[r2SCAN] Sb3Y4 [No. 220]: density of states within about 0.4 eV of the Fermi level = 0.880 states/eV per atom